{"compound": "Co", "system": "(0001)-oriented slab, about 14 Å thick", "method": "LDA (VWN)", "magnetic moment per atom [μB/atom]": 1.6}
{"compound": "hexagonal CoAl(10-10)", "space_group": "#194", "system": "4.6 Å film", "method": "PBEsol", "remark": "doubtful: the cells may differ in a second way, such as a distortion that only some of them made, so their differences needn't come from the stated change", "magnetic moment per atom [μB/atom]": 0.2}